Nb atom dissolved interstitially in amorphous Ru₇₂B₂₈, optimized from starting points in the largest free-volume pockets, avg. over sites by r²SCAN (remark: not checked against measurements; a learned potential made the glass) => incorporation energy with respect to bulk Nb -0.39 eV
the reaction N2O* → NO* + N* on Ru(0001) precovered with 2.9 CH2CHCH2 per nm², 1.02 nm² cell by harmonic transition-state theory on rev-vdW-DF2 (remark: this method missed its lab check on clean surfaces' barriers) => log10 k_fwd (s⁻¹) at 200 °C 11.4, log10 k_fwd (s⁻¹) at 300 °C 11.7, log10 k_fwd (s⁻¹) at 400 °C 11.9, log10(k_rev/s⁻¹) at 300 °C, per site at unit coverages -6.4, log10 of the reactive uptake coefficient at 300 °C, excluding site blocking by the layer 0.0
interstitial H in a non-crystalline In-Ga-Zn mixed oxide (In:Ga:Zn = 1:3:2 by moles of metal) by DD-PBE0 (remark: a learned potential made the glass; not checked against measurements; some of its traps are shallow in r2SCAN, and may ionise in a larger cell) => site-to-site variation (standard deviation) of the +1/-1 defect level 0.19 eV
Si-I, substitutional S next to substitutional Pt, spin magnetic moments of 1 and 0 μB in charge states -1 and -2, respectively, metastable in charge state -1 by DD-r²SCAN (remark: it has rearranged away from the named sites; one charge is never the lowest (negative U)) => E(-/2-) - E_VBM 0.36 eV, E_CBM - E(-/2-) 0.79 eV